First-principles data

compound & space group & system & method & remark & result \\
\hline
the reaction MoO2I2* → MoO2I* + I* on Mo(110) precovered with 10.7 O per nm² & - & 1.12 nm² cell & harmonic transition-state theory on rev-vdW-DF2 & this method missed its lab check on clean surfaces' barriers; the layer rearranges into a higher form than its reference, and a lower one may exist; it may split as it lands; the layer has a lower arrangement that the search missed; the barrier may be far too high, as the path may not begin at the reactant's lowest pose; no saddle was found on the path & log10 k$_{fwd}$ (s⁻¹) at 200 °C 8.5; log10 k$_{fwd}$ (s⁻¹) at 300 °C 9.4; log10 k$_{fwd}$ (s⁻¹) at 400 °C 10.0 \\
anatase TiO2 & I41/amd & Y on Ti's site, charge +1, spin 1, about D2d symmetry, nucleus: O with 3 Ti at 1.92 to 1.99 Å, 2.68 Å from the atom with the most spin, mean of 8 alike & r²SCAN on HSE06 geometries & a lower, rearranged state exists; in a test radical the isotropic part was over 25% off the all-electron value & a$_{iso}$(¹⁷O) -5.90 MHz; ¹⁷O anisotropic HFCC A$_{aniso}$ (A∥ = A$_{iso}$ + 2A_aniso) -3.95 MHz \\
Cl substituting for W at the (114)[1-10] symmetric tilt grain boundary in C11b WSi2 & - & substituting for W 1.5 Å from the boundary plane, one solute atom per 0.82 nm² & r2SCAN & not checked against measurements; the solute relaxes over 1 Å off that site & ΔE$_{seg}$ from a substitutional site in bulk WSi$_{2}$ (negative = attractive) -1.86 eV \\
polar orthorhombic HfO$_{2}$(111) thin film (space group Pca2_1) with aluminum (111) top and bottom electrodes shorted together & - & MFM stack with abrupt interfaces, single-domain FE of 6 cation layers, FCC aluminum strained to the FE lattice, P counted from nonpolar cubic fluorite & TASK on r²SCAN+rVV10 geometries & the same calculation in r2SCAN+rVV10 missed its lab check; includes any change in the interface's bonding & change in the interfacial barrier E$_{C}$ − E$_{F}$ on ferroelectric switching (P away from minus toward the electrode) -0.22 eV \\
indium gallium zinc oxide & R3m & Be dopant on an In site, ordered model, q = -1, Be relaxed off-site & HSE06 & its small supercell probably lowers the symmetry & minimum principal value of the onsite force-constant tensor Φ$_{ii}$ of the beryllium atom 6.6 eV/Å²; middle eigenvalue of the on-site force-constant matrix of Be 14.8 eV/Å²; on-site IFC of Be (stiffest axis) 14.8 eV/Å² \\
TiSi2 & Cmcm & O trapped at a vacancy of Si, the lowest of the inequivalent Si sites, O next to 1 Si and 2 Ti, including the vacancy's formation, O taken from O2 gas, removed Si referred to the pure element & RPBE on rescaled r²SCAN geometries & not checked against measurements & E$_{sol}$ (no ZPE) -0.74 eV; energy of solution corrected for zero-point vibrations using r2SCAN frequencies -0.71 eV \\
(110)-oriented silicon terminated with one hydrogen per topmost surface atom & - & reaction Si-H* + SiHCl3 → Si-Cl* + SiH2Cl2, surface cell area 1.25 nm², p = 10 Pa & transition-state theory on optB88-vdW//r²SCAN+rVV10 & r2SCAN+rVV10 missed its lab check on sticking probabilities & log10(r$_{net}$ / s⁻¹) per site at 150 °C, competing reactions neglected -17.8; log10(r$_{net}$ / s⁻¹) per site at 250 °C, competing reactions neglected -14.4; log10(r$_{net}$ / s⁻¹) per site at 350 °C, competing reactions neglected -12.1; log10(r$_{net}$ / s⁻¹) per site at 450 °C, competing reactions neglected -10.4 \\
Gd-substituted polar orthorhombic ZrO$_{2}$ with Gd on 6.25% of cation sites and 1.56% of the O sites vacant to compensate it & - & (001) film biaxially strained by -1%, one Zr$_{30}$Gd$_{2}$O$_{63}$ SQS, P reversal in 32 f.u., lowest path found, path unconstrained & HSE06 on r²SCAN+rVV10 geometries & not checked against measurements & barrier height for polarization switching 17.7 meV per formula unit \\
pair of neutral Si and Se atoms in vacuum & - & best candidate found for the electronic ground state & scalar-relativistic r²SCAN & - & highest occupied orbital eigenvalue ε$_{H}$ at 1.8 Å -6.64 eV; highest occupied orbital eigenvalue ε$_{H}$ at 2 Å -6.91 eV \\
one Pt atom on a free-standing trigonal-prismatic (1H) MoTe$_{2}$ monolayer missing one Te atom from its upper face & - & - & r²SCAN+rVV10 & not checked against measurements; from below, a trap on the path costs more to leave & through-sheet diffusion barrier from above, starting at the landing site 3.27 eV; E$_{b}$(bottom→top) through the sheet, referenced to the landing site 0.49 eV \\
In$_{2}$O$_{3}$ (cubic, Ia-3) with 6.25% Ta occupancy of the In sublattice (1.9×10²¹ cm⁻³) & - & ordered array of neutral impurities, 6 nearest-neighbor O, pure host's r2SCAN lattice, local symmetry 2, spin-orbit coupling neglected & HSE06 on r²SCAN geometries & not checked against measurements; another form is close in energy, and other methods may prefer it; the band is ill-defined at some k-points & unfolded spectral weight at the Fermi wave vector k$_{F}$ 66 %; Ta-derived fraction of the band at the Fermi level E$_{F}$ 13 %; fraction of the band on the replaced host atom prior to doping, at the Fermi surface 3.2 % \\
Co(0001), with a full layer of H in fcc hollows & - & reaction HfCl4 → HfCl3* + Cl*, 0.84 nm² cell & RPBE//r²SCAN+rVV10 & r2SCAN+rVV10 missed its lab check on barriers; a higher saddle may lie on the way & activation barrier relative to the adsorbed state 1.78 eV; apparent barrier (transition state vs. separated reactants) 2.05 eV \\
amorphous In-Ga-Zn oxide (In:Ga:Zn = 1:3:6) & - & In atom (neighbours O at 2.08, 2.20, 2.21, 2.26, 2.27 and 2.27 Å; nearest metal Ga at 3.07 Å), defect-free, quenched sample 2 & HSE06 ΔSCF on r²SCAN geometries & not checked against measurements; a learned potential made the glass & In 3d binding energy relative to the average for indium in the defect-free film -0.15 eV \\
bare ($\bar{1}$11) surface of monoclinic ZrO$_{2}$ & - & Si atom (in SiH3; bonded to 3 H, and to O of the surface) of reacted trisilylamine (split into SiH3 (on O) and H6NSi2 (on Zr)), coverage 0.75 × 10¹⁴ cm⁻² & r²SCAN on r²SCAN+rVV10 geometries & other products may be lower & ground-state partial charge on Si from Bader analysis 2.77 e; atoms-in-molecules (AIM) charge on Si with the core vacancy present and its charge counted 2.13 e; number of electrons gained by the adsorbate on core-hole formation from Bader analysis, which overestimates the charge transfer 0.30 \\
Zr5Te4 & I4/m & r2SCAN structure & LAK + Boltzmann transport with a constant mean free path & the same calculation in r2SCAN missed its lab check; a component's sign depends on the scattering that is assumed & initial slope dρ_H/dB of the ordinary Hall resistivity for B ∥ a at 295 K (negative if electron-like) -0.675 ×10⁻¹⁰ m³/C; R$_{H}$ (ordinary, B → 0, B ∥ c, T = 295 K, negative if electron-like) 5.33 ×10⁻¹⁰ m³/C; ordinary R$_{H}$ at 295 K (low-field limit, directional average, negative if electron-like) 1.33 ×10⁻¹⁰ m³/C \\
hydrogen atom replacing sulfur in a free-standing 1T-PtS$_{2}$ monolayer & - & - & rev-vdW-DF2 & such values missed their lab check & (1+/0) level relative to the valence band maximum 0.55 eV; (1+/0) level's depth below the conduction band minimum 1.21 eV; ε(+1/0) vs. vacuum -6.02 eV; (0/1-) level relative to the valence band maximum 1.57 eV; (0/1-) level's depth below the conduction band minimum 0.19 eV; ε(0/-1) vs. vacuum -4.99 eV \\
reaction S$_{3}$(g) + e⁻ → S$_{2}$⁺(g) + S(g) + 2e⁻ & - & parent molecule: trisulfur & PBE0-D3(BJ)//ωB97X-D3(BJ) & not checked against measurements & 0 K thermochemical threshold energy 12.12 eV \\
the gas-phase ion-pair formation e⁻ + MoCp(CO)(NO) → MoCp(CO)⁺ + NO⁻ + e⁻ & - & - & ωB97M-V//ωB97X-D3(BJ) & not checked against measurements; far from the other functionals & 0 K thermochemical threshold energy 9.24 eV \\
amorphous In-Zn oxide (In:Zn = 1:3) & - & Zn atom (bonded to 5 O; 2.44 Å from the defect) at interstitial H (charge +1; as a hydroxyl; nearest metals Zn at 2.4 Å, Zn at 2.4 Å, Zn at 2.4 Å, In at 2.5 Å and In at 2.7 Å) & HSE06 on r²SCAN geometries & such values missed their lab check; a learned potential made the glass & electric quadrupole interaction constant C_Q(⁶⁷Zn) 11.9 MHz \\
gaseous Te(SMe)2 & - & name: bis(methanethiolato)tellurium & binary-encounter-Bethe (BEB) theory on Hartree-Fock orbitals with an ωB97M-V threshold & not checked against measurements & total ionization cross section at an incident electron energy of 70 eV 18.2 Å²; total ionization cross section at an incident electron energy of 100 eV 17.0 Å²; total ionization cross section at an incident electron energy of 200 eV 12.7 Å²; total ionization cross section at an incident electron energy of 500 eV 7.14 Å²; total ionization cross section at an incident electron energy of 1000 eV 4.25 Å² \\
magnesium and tantalum co-doped zinc blende GaN, 25 at.% Mg and 12.5 at.% Ta on the cation sublattice & - & fully relaxed, single Ga$_{30}$Mg$_{12}$Ta$_{6}$N$_{48}$ SQS & r²SCAN+rVV10 & not checked against measurements & relative energy (wurtzite phase = 0) 62.1 meV per formula unit \\
gaseous MgH(OMe)⁻ & - & doublet, anion of: hydrido(methoxo)magnesium & ωB97X-D3(BJ) & - & distance from central Mg to ligand H 1.778 Å; internuclear separation R(Mg–O) 1.866 Å; H–Mg–O angle 122 ° \\
amorphous HfO$_{2}$ surface bearing 6.7 OH groups per nm² & - & (tert-butyl)(dimethylamino)dimethylsilane adsorbed, surface cell area 1.19 nm², p = 10 Pa & transition-state theory on HSE06-D3(BJ)//r²SCAN+rVV10 & not checked against measurements; one patch of a glass that a learned potential made & common logarithm of the fraction of sites occupied by the intact molecule at equilibrium at 250 °C, disregarding reactions -3.3 \\
Ga vacancy with added 3 H near the interface of amorphous SiO2 on amorphous InGaZnO4 (model 2) & - & 2.4 Å from interface 1 on the amorphous InGaZnO$_{4}$ side & HSE06 & one site in one model; includes a wider rearrangement of the stack; an unsure charge correction; not checked against measurements & energy released on binding 3 free H atoms, for E$_{F}$ = E$_{VBM}$ of amorphous InGaZnO$_{4}$ 15.34 eV \\